| formula | space group | method | magnetic moment per atom [μB per atom] |
|---|---|---|---|
| FeMn3S4 | P-43m | DFT-r2SCAN | 0.1 |